r2SCAN+U gives Ba10HgPtV6O24 (P-3) a volume of 18.1 A^3/atom.

r2SCAN+rVV10 predicts that Sr3NdO4 (P2/c) has a lowest of the three principal plasma energies of 3.29 eV, a second-largest principal plasma energy ħω_p as a fraction of the largest of 0.96, a total solar absorptance of a smooth, flat surface of 50 %, a light transmittance τ_v of a layer of thickness 10 nm under daylight illumination of 95 %, a plasmonic quality factor −ε_1/ε_2 at 633 nm of 0.72 and a reflectance (633 nm) of 39 %.

HSE06, on the structure from r2SCAN predicts that Na6Cu3ZrTi2O12 (C2/m) has a clamped-ion dielectric permittivity ε(∞) of 3.92.

r2SCAN predicts that Ti3InO (Cmcm) has a bulk elastic modulus of 141 GPa.